Simulation summary

- the first transition state in the aqueous cleavage of the Ge-N bond of GeF3-NHGe(OH)3 (a cluster model of the oxidised surface of a nitride of Ge) by HF with H3O⁺, 3 further explicit waters, etchant at 1 mol/L, its parts already together, associative path; at this point: Ge-O forms: ωB97M-V/SMD//B3LYP-D4 WBI(Ge–N_leaving) 0.91, IAO atomic charge at the Ge centre 1.93 e, leaving N atom charge (IAO) -1.08 e